Computed values

Compound	Space group	Functional	Result
rhombohedral SnGe₂Si₂	R3m	PET-OMAD-S (machine-learned potential)	VRH shear modulus G 35.23 GPa; Hill-averaged Young's modulus 89.36 GPa; elastic stiffness constant C11 115.6 GPa; elastic stiffness constant C12 39.70 GPa; elastic stiffness constant C13 35.06 GPa; elastic stiffness constant C33 127.5 GPa
monoclinic W₄CuAgAl₆	C2/m	MACE-MPA-0 (machine-learned potential)	VRH shear modulus G 62.55 GPa; Hill-averaged Young's modulus 168.5 GPa; Poisson's ratio (Hill) 0.347; polycrystalline longitudinal elastic wave velocity vl 5.169 km/s; isotropic aggregate VS 2.501 km/s; elastic Debye temperature θD 340.9 K
Ca2AlGeP	P21/m	PET-OMAD-S (machine-learned potential)	VRH shear modulus G 26.45 GPa; Hill-averaged Young's modulus 67.53 GPa; Poisson's ratio (Hill) 0.277; polycrystalline longitudinal elastic wave velocity vl 5.322 km/s; isotropic aggregate VS 2.958 km/s; elastic Debye temperature θD 344.1 K
orthorhombic InBNAs	Amm2	PET-OMat-S+D3(BJ) (machine-learned potential)	VRH shear modulus G 18.78 GPa; Hill-averaged Young's modulus 51.56 GPa; Poisson's ratio (Hill) 0.373; polycrystalline longitudinal elastic wave velocity vl 4.510 km/s; isotropic aggregate VS 2.030 km/s; elastic Debye temperature θD 253.1 K